DFT results

formula; space group; system; functional; remark; per-axis RMS thermal displacement of Zr atoms at 0 K from HSE06 [Å]; per-axis RMS thermal displacement of Zr atoms at 298 K from HSE06 [Å]
PbZrO3; P21/c; element: Zr; harmonic phonons in HSE06+D3 (as a correction to r2SCAN+rVV10's); relaxed again to an a axis 7% shorter than its try's; 0.0324; 0.069
TlPbZrTaO6; No. 39; element: Zr; harmonic phonons in HSE06 (as a correction to r2SCAN's); -; 0.0331; 0.066